First-principles data

Q: What does r2SCAN meta-GGA give for Cu4C4N4SeS3 [R3m]?
A: The theoretical band-gap energy is 2.30 eV.

Q: What does r²SCAN+SOC give for a manganese atom occupying an iridium lattice site (MnIr) in CaNb2Ir2 [I4/mmm] (1 in 10)?
A: The density of states N(E) averaged over approximately E_F ± 0.4 eV is 0.484 states/eV per atom.

Q: What does r2SCAN meta-GGA give for the RbCuC2(110) surface [P4/mmm] (12.6 Å film)?
A: The electron affinity (EA) is 2.54 eV.

Q: What does OFR2 give for the LaNi4Si2(101) surface [I4/mcm] (12.8 Å film)?
A: The E_vac − E_F is 3.53 eV.

Q: What does r2SCAN meta-GGA give for the Ca2LaNi(110) surface [P4mm] (10.0 Å film)?
A: The E_vac − E_F is 2.82 eV.

Q: What does r²SCAN+SOC give for a cadmium atom occupying a magnesium lattice site (CdMg) (next to 6 Mg, 4 Sr and 2 Zn) in SrMg4Zn [Pmma] (1 in 16)?
A: The density of states N(E) averaged over approximately E_F ± 0.4 eV is 0.447 states/eV per atom.

Q: What does r2SCAN meta-GGA give for a neutral missing platinum atom (VPt) (site 1 of 3) in TiPt3Si6 [P3m1] (30-atom cell, from the pure elements)?
A: The formation enthalpy is 2.39 eV.

Task: estimate the mTASK result for a neutral Pt-on-Ga antisite in Pt2NiGa [P4/mmm] (32-atom cell).
Answer: density of states N(E) averaged over approximately E_F ± 0.4 eV 0.586 states/eV per atom, spin polarization near the Fermi level -54.97 %, net magnetic moment of the simulation cell (spin only) 8.903 μB and highest spin moment of any atom 0.880 μB

Q: What does HSE12 give for the In3Ga2Te5(110) surface [I4/mmm] (9.1 Å film) (remark: doubtful)?
A: The density of states N(E) averaged over approximately E_F ± 0.2 eV is 0.320 states/eV per atom.

Q: What does optB86b-vdW give for NiRu2Cu2Al5 [Cm]?
A: The density of states N(E) averaged over approximately E_F ± 0.4 eV is 0.474 states/eV per atom.

Task: estimate the MS1 result for the LaAl3O6(001) surface [C2/c] (8.2 Å film).
Answer: electron affinity (EA) 2.27 eV

Task: estimate the DFT (PBEsol) result for Na4SeS3 [P3m1].
Answer: G_VRH 14.72 GPa, Young's modulus (Voigt–Reuss–Hill average) 37.33 GPa, max. Γ phonon freq. (computed cell) 433.2 cm^-1, ΔH_mix relative to NaSe (P63/mmc) and NaS (P63/mmc) 6.770 meV atom⁻¹, polycrystalline Poisson's ratio ν (Hill average) 0.268 and longitudinal wave speed c_L in a polycrystal 4.323 km s⁻¹

Task: estimate the DD-PBE0 result for the neutral cadmium self-interstitial (Cd(i)) in Cd2Zn4S5Se [Cm] (36-atom cell).
Answer: theoretical max. energy gap near E_F 0.869 eV and theoretical E_LUMO − E_HOMO 0.684 eV

Task: estimate the PET-OMat-S (machine-learned potential) result for Co6Ga5Al [Cmmm] (remark: without LO-TO splitting).
Answer: highest optical phonon frequency at Γ 321 cm^-1

Task: estimate the r2SCAN meta-GGA result for a tellurium atom occupying a sulfur lattice site (TeS) (site 1 of 4) in K4PdP2S8 [P-1] (6.25% Te).
Answer: length of lattice vector a 6.423 angstrom, b 6.964 angstrom, cell parameter along the c axis 9.153 angstrom, average of the 2 shortest interatomic distances from the doping site 2.539 angstrom and change in average atomic volume 2.134 %

Q: What does r2SCAN meta-GGA give for the FeSbSe(010) surface [P21/c] (12.1 Å film)?
A: The surface formation energy is 0.98 J m-2.